{"formula": "Ir(EtCp)(chd) adsorbed on Ir(111) precovered with 7.4 O per nm²", "case": "1.61 nm² cell, chd: 1,3-cyclohexadiene", "xc": "optB88-vdW//rev-vdW-DF2", "remark": "the same calculation in rev-vdW-DF2 missed its lab check on clean surfaces; includes a transfer of charge that depends on the cell, and is probably overstated; an adsorbed state may be short-lived; it binds differently on the clean surface", "adsorption energy relative to that on the clean surface (positive = destabilized) [eV]": -0.06}
{"formula": "pristine Mo(110)", "case": "reaction Et2S → C4H9S* + H* (by C-H scission; Et2S = diethyl sulfide), 1.12 nm² supercell", "xc": "RPBE//r2SCAN+rVV10", "remark": "not checked against measurements", "energy change from isolated reactants to adsorbed products, surface annealed [eV]": -1.15}
{"formula": "cyclo[CH(SiH₂)CHCHCHCH]* → Cp(ads) + SiH₂* on the Si-terminated (111) surface of CoSi₂", "xc": "RPBE//rev-vdW-DF2", "activation barrier relative to the adsorbed reactant [eV]": 0.34}
{"formula": "gallium nitride", "case": "Mo_Ga defect, +3 charge state, 1 × 10²⁰ defects per cm³, excluding scattering by free carriers, isotropic average", "xc": "r2SCAN + T-matrix and Boltzmann transport", "remark": "this method missed its lab check on dopants that give free carriers; the defect's scattering is probably a little low", "lattice thermal conductivity at 300 K with defect scattering from force-constant changes only [W/(m K)]": 127}
{"formula": "loss of one N atom from adsorbed CH₃C(CH₂)(CH₃)N to the surface, forming CH₃C(CH₂)CH₃* and N*, on Si-terminated WSi₂(112) in the tetragonal phase", "xc": "r2SCAN+rVV10//rev-vdW-DF2", "remark": "the same calculation in rev-vdW-DF2 missed its lab check", "activation barrier relative to the adsorbed reactant [eV]": 0.78}
{"formula": "polar orthorhombic hafnium oxide", "sg": "No. 29", "case": "V_Hf–V_O, ground-state structure at each charge state q", "xc": "DFT-HSE06", "remark": "not checked against measurements", "relaxation volume in charge state -2 with the Fermi level at the valence band maximum [Å^3]": 6.2, "relaxation volume in charge state -2 with the Fermi level at the conduction band minimum [Å^3]": 3.4, "∂E^f/∂ε_biax, (001) plane, tensile ε > 0, q = -2, E_F = VBM [meV/%]": -19, "formation energy change per unit tensile strain under [100] uniaxial stress, q = -2, E_F at the valence band maximum [meV/%]": 16}
{"formula": "boron–arsenic neutral-atom pair in isolation", "case": "lowest state identified, atoms colliding head-on, vs. initial relative kinetic energy", "xc": "scalar-relativistic MP2", "remark": "not checked against measurements", "turning-point distance for a collision energy of 1000 eV [angstrom]": 0.3458, "turning-point distance for a collision energy of 3000 eV [angstrom]": 0.2082}
{"formula": "Ge(111) surface covered with adsorbed hydrogen", "case": "reaction SiH3(g) + H* → SiH4(g) (abstraction by a radical) at a surface Ge atom, 1.25 nm² surface cell", "xc": "r2SCAN+rVV10", "remark": "not checked against measurements; other bonds change too", "E_ads before reaction (negative = bound) [eV]": -0.32}
{"formula": "Cl-adsorbed Pd(110) (θ = 1.2 Cl/nm², initially adsorbate-free surface)", "case": "0.86 nm² surface cell", "xc": "r2SCAN+rVV10", "remark": "its electronic state is in doubt; r2SCAN+rVV10's magnetism here may be an artefact", "⟨q_Bader⟩ before modification, surface Pd sites taking up 1 added Cl [e]": -0.02, "average Bader charge on surface Pd atoms with 1 added Cl, after surface modification [e]": 0.12, "average initial length of the Pd–Pd back bonds left unbroken by the modification, for surface Pd atoms that bond to 1 added Cl [angstrom]": 2.707, "final mean length of surviving Pd–Pd back bonds at surface Pd coordinated by 1 added Cl [angstrom]": 2.743}
{"formula": "amorphous In-Ga-Zn-O (In:Ga:Zn = 4:1:1)", "case": "In atom (bonded to 6 O at 2.11 to 2.45 Å), sample 3, generated by quenching, no defect introduced", "xc": "DFT-r2SCAN", "remark": "such values missed their lab check, which had only other elements; a learned potential made the glass", "¹¹⁵In NMR quadrupolar coupling parameter C_Q [MHz]": 287, "quadrupolar asymmetry parameter η_Q": 0.22}
{"formula": "loss of one O atom from adsorbed MoOCl₃ to the surface, forming MoCl₃* and O*, on Si-terminated MoSi₂(112) in the tetragonal phase", "xc": "rev-vdW-DF2", "remark": "this method puts whole depositions too far uphill", "reaction energy with each species adsorbed separately [eV]": -1.11}
{"formula": "gas-phase reaction e + Ir(C₂H₄) → Ir⁺ + C₂H₄ + 2e", "xc": "ωB97M-V//ωB97X-D3(BJ)", "remark": "not checked against measurements; a ground state's spin is unsure", "minimum energy thermochemically required for the reaction at 0 K [eV]": 10.76}
{"formula": "gas-phase ion-pair formation e⁻ + Ta(allyl)Cl4 → TaCl4⁻ + allyl⁺ + e⁻", "xc": "B2GP-PLYP-D3(BJ)//ωB97X-D3(BJ)", "remark": "not checked against measurements; a ground state's spin is unsure", "minimum energy thermochemically required for the reaction at 0 K [eV]": 8.30}
{"formula": "wurtzite Al₀.₇₅Sc₀.₂₅N with C and O substituting for 4.17% and 4.17% of the anions, respectively", "case": "zero pressure, one Al₃₆Sc₁₂C₂N₄₄O₂ SQS", "xc": "r2SCAN+rVV10", "remark": "this method missed its lab check", "squared thickness-mode coupling factor k_t² [%]": 17.5}
{"formula": "pristine Ru(0001)", "case": "band of the up-and-down vibration of H bonded to three Ru (2 modes per cell) at the reacting site after the step H2 → H* + H* (H2 dissociates at a bond to H), cell area 1.0 nm²", "xc": "DFT-PBEsol", "remark": "not checked against measurements; the product may have lower forms", "infrared intensity per cell for polarization perpendicular to the surface [km/mol]": 0.4}
{"formula": "a-Ga-Zn-O (cation ratio Ga:Zn = 2:1)", "case": "O atom (of a hydroxyl; neighbours Ga at 2.10 Å (which has 5 O), Ga at 2.10 Å (3 O), Ga at 2.13 Å (5 O); H at 1.010 Å; 1.01 Å from the defect) at interstitial H (charge -1; as a hydroxyl; nearest metals Ga at 2.4 Å, Ga at 2.4 Å, Ga at 2.5 Å, Ga at 2.5 Å and Ga at 2.6 Å)", "xc": "LAK on r2SCAN geometries", "remark": "such values missed their lab check; a learned potential made the glass; metals trap two of the electrons, and in HSE06 such forms are almost never as stable as charge +1", "¹⁷O quadrupolar coupling constant C_Q [MHz]": -3.19, "quadrupolar asymmetry parameter η_Q": 0.57}